[r²SCAN+rVV10//rev-vdW-DF2] *CH3N → *CH2N + *H on the Co/Si-terminated CoSi(100) facet (remark: not checked against measurements; the slab's lower magnetic state isn't used): reaction energy (each species adsorbed separately) = 0.34 eV
[PBEsol on r²SCAN geometries] N1 V2 (P-31m, trigonal), point defect Cu(i) (remark: not checked against measurements): solution energy (against bulk Cu) = 4.92 eV
[ωB97M-V//ωB97X-D3(BJ)] gas-phase dissociation In(MeCp)Me2 → In(MeCp)Me + CH3 (remark: not checked against measurements): bond dissociation energy at 0 K = 2.54 eV
[HSE06 hybrid DFT] Ga1 In1 O4 Zn1 (P2/m, monoclinic), V(Zn)–H(i) center, cation-ordered structure, lowest-energy configuration for each charge state (remark: not checked against measurements): lowest principal value of the elastic dipole (positive if it expands the crystal) (charge -1, Fermi level at the valence band top) = -7.2 eV, middle principal value of the elastic dipole (positive if it expands the crystal) (charge -1, Fermi level at the valence band top) = 0.8 eV, highest principal value of the elastic dipole (positive if it expands the crystal) (charge -1, Fermi level at the valence band top) = 1.8 eV
[r²SCAN+rVV10//rev-vdW-DF2] MoOI4 adsorbed on Si-terminated hexagonal MoSi2(10-11) (remark: the same calculation in rev-vdW-DF2 missed its lab check): adsorption energy (negative if bound) = -4.39 eV, formation energy (against Mo(s), HI(g), H2O(g) and H2(g)) = -5.29 eV
[transition-state theory on r²SCAN-D4//PBE0-D3(BJ)] gas-phase reaction WO2I2 + H2 → WO2HI + HI (remark: not checked against measurements): log10 of the rate per molecule in s⁻¹ under 100 Pa of the co-reactant (200 °C) = -11.5, log10 of the rate per molecule in s⁻¹ under 100 Pa of the co-reactant (300 °C) = -8.8, log10 of the rate per molecule in s⁻¹ under 100 Pa of the co-reactant (400 °C) = -6.9
[transition-state theory on HSE06-D3(BJ)//r²SCAN+rVV10 with a CCSD(T) cluster correction] H/Si(001)-(2×1), H-covered everywhere but the reaction site, reaction Si3H8(g) → SiH(SiH3)2* + H* (dissociative adsorption) at the two atoms of one dimer (bare Si and bare Si), surface supercell of 2.36 nm² (remark: r2SCAN+rVV10 missed its lab check on barriers): log10 of the rate of crossing the barrier in s⁻¹ (from the gas at 1 Torr, per free site, 400 °C) = 2.3, log10 of the rate of crossing the barrier in s⁻¹ (from the gas at 1 Torr, per free site, 600 °C) = 2.0, log10 of the rate of crossing the barrier in s⁻¹ (from the gas at 1 Torr, per free site, 800 °C) = 1.9, log10 of the rate of crossing the barrier in s⁻¹ (from the gas at 1 Torr, per free site, 1000 °C) = 1.8, log10 of the rate constant of crossing the barrier in s⁻¹ (from the adsorbed state, 400 °C) = 10.5, log10 of the rate constant of crossing the barrier in s⁻¹ (from the adsorbed state, 600 °C) = 11.1
[r²SCAN+rVV10] HfCl4/ZrN(100) adsorption system with a bare substrate, undissociated, 0.73 molecules/nm² (remark: this method missed its lab check): adsorption energy (negative if bound) = -4.91 eV
[HSE06 hybrid DFT] CuAu-I ordered InGaAs2 (P-4m2, tetragonal), carbon diffusing interstitially, an ordered alloy, path: the lowest for long-range travel within one plane, charge +2 (remark: a rival form or path lies close; not checked against measurements): lowest principal value of the saddle's elastic dipole less the ground state's orientation average (positive if it expands the crystal) = -5.1 eV, middle principal value of the saddle's elastic dipole less the ground state's orientation average (positive if it expands the crystal) = 3.7 eV, highest principal value of the saddle's elastic dipole less the ground state's orientation average (positive if it expands the crystal) = 6.2 eV
[r²SCAN ΔSCF on r²SCAN+rVV10 geometries] bare m-ZrO2(-111) surface, C atom (bonded to 3 H and C) of intact adsorbed acetic acid, θ = 0.75 nm⁻² (remark: its lab check passed, but had no case like this; at best metastable, as a reacted form is lower): core-level C 1s binding energy (from the vacuum level of the adsorbate-free surface, calibrated to one measured line) = 290.24 eV
[optB88-vdW//rev-vdW-DF2] IrF adsorbed on Ir(111) precovered with 3.9 C per nm², 1.03 nm² cell (remark: the same calculation in rev-vdW-DF2 missed its lab check on clean surfaces; the search may have missed a lower arrangement of the layer): formation energy (against Ir(s), HF(g) and H2(g)) = 0.52 eV, change in adsorption energy from the clean surface (positive if weaker) = -0.06 eV
[r²SCAN+rVV10] isolated Cu adatom on the bare InAs(110) surface (remark: this method missed its lab check on metal adatoms; the adatom is metastable, as it's lower once it enters or rearranges the surface): adsorption energy from the free atom (negative if bound) = -2.499 eV
[detailed balance with unit sticking on RPBE//rev-vdW-DF2] SiFI3 surface species on a Mo3Si(110) slab with silicon termination (remark: the same calculation in rev-vdW-DF2 missed its lab check on binding energies; some starts fell apart, so it may be short-lived): log10 of the desorption rate constant in s⁻¹ (200 °C) = 9.7, log10 of the desorption rate constant in s⁻¹ (300 °C) = 11.0, log10 of the desorption rate constant in s⁻¹ (400 °C) = 11.9
[r2SCAN meta-GGA] Al (Fm-3m, cubic), decohesion at a (111) layer of silicon atoms substituting for aluminum, 1 Si per 4 primitive in-plane unit cells (planar density 3.63 × 10¹⁴ cm⁻²), electrically neutral cell, fracture plane between layers initially 2.30 Å apart: rigid separation energy (at a rigid opening of 0.25 Å) = 0.158 J/m², rigid separation energy (at a rigid opening of 0.45 Å) = 0.406 J/m², rigid separation energy (at a rigid opening of 0.65 Å) = 0.662 J/m², rigid separation energy (at a rigid opening of 0.9 Å) = 0.937 J/m², rigid separation energy (at a rigid opening of 1.4 Å) = 1.316 J/m², rigid separation energy (at a rigid opening of 2.2 Å) = 1.612 J/m²
[PBEsol+SOC + Landauer transport] the (11-21)[1-100] symmetric tilt grain boundary in hcp Os (remark: the same calculation in r2SCAN missed its lab check): specific resistance = 0.586 fΩ m², mean electron reflection probability = 41.5 %, Landauer conductance per area = 0.7072 ×10¹⁵ S/m²
[r²SCAN + a Boltzmann size-effect model] alpha-LiBi, (001) single crystal, transport along [100], fully diffuse surface scattering (p = 0) (remark: not checked against measurements; its bulk resistivity comes from a calculation that missed its lab check): thin-film resistivity at 295 K (5 nm thick) = 11.9 μΩ cm, thin-film resistivity at 295 K (10 nm thick) = 10.9 μΩ cm, thin-film resistivity at 295 K (20 nm thick) = 10.4 μΩ cm